When NbS2Tl (P63/mmc) is calculated with r2SCAN, the mass density is 6.69 g/cm3, the E_compound − E_competing phases is 35 meV/atom, the atomization energy per atom is 4.63 eV atom⁻¹ and the Fermi-level density of states is 0.48 per eV per atom.
We ran r²SCAN+rVV10 on CuI7 (P1) and found that its V/N is 37.1 Å^3/atom.